Calculated properties

DFT-r2SCAN predicts that hexagonal NiLa2P2 (10-14) (space group P6_3/mmc, #194) (NM calculation) has an electron work function of 3.1 eV.
r2SCAN+U predicts that monoclinic Cu2YO4 (space group C2/c, #15) has a computed min. direct gap of 0.84 eV and a computed SOC-corrected band gap of 0.77 eV.
r2SCAN with independent particles and G0W0's gap, at long wavelengths gives cubic iridium monoboride (space group F-43m, #216) a static birefringence Δn (IPA) of 0.000 and a static refractive index in the independent-particle approximation of 7.14.
r2SCAN+rVV10 predicts that cubic InAgAc2 (space group Fm-3m, #225) has a computed E_gap of 0.0 eV.
DFT-HSE06 gives triclinic Nb2Ti3Cu2O12 (space group P-1, #2) (NM calculation) a computed min. direct gap of 2.15 eV and a calculated density of 4.63 g/cc.
DFT-r2SCAN gives monoclinic Pb3GeS4 (space group Pm, #6) a volume per atom of 26 Å³/atom.
DFT-HSE06 gives MoGeAs (space group C2/m) a computed E_gap of 0.0 eV.
derived from AMSET without the carriers' screening of phonons (r2SCAN's bands fitted to HSE06's, with spin-orbit coupling), and from the phonons' Boltzmann equation (r2SCAN) gives triclinic ScYTe3Se (space group P-1, #2) (temperature: 600, bands: hse06, carriers: electrons, doping: 19) an n-type zT_max at 600 K with κ_lat extrapolated from 300 K of 1.64.
r2SCAN+rVV10 predicts that rhombohedral BiNOF6 (space group R3, #146) has a net magnetic moment μ of 0.0 μB per atom.
r2SCAN+rVV10 gives trigonal Bi3TlTe2 (space group P-3m1, #164) a volume per atom of 34 Å³/atom.
DFT-r2SCAN gives columbite-type zinc metavanadate a net magnetic moment μ of 0.0 μB per atom.
DFT-HSE06 predicts that monoclinic LaBaTlSi3O9 (space group Cc, #9) has a computed E_gap of 5.4 eV.